First-principles data

amorphous InGaZnO4 quenched at 3 K/ps, O vacancy (charge +1; the missing O was bonded to 3 In; nearest metals In at 2.1 Å, In at 2.2 Å, In at 2.3 Å, Zn at 2.9 Å and Ga at 3.4 Å) / LAK on r²SCAN geometries (remark: not checked against measurements; a learned potential made the glass; this form is never the stable one in HSE06) / RMS field spread σB of the whole In, Ga and H EPR hyperfine pattern about its center of gravity 267.3 mT / overall ESR hyperfine broadening from In, Ga and H nuclei (standard deviation σ, single dominant nucleus excluded) 70.1 mT / normalized participation ratio of the spin density (~170-atom cell) 0.067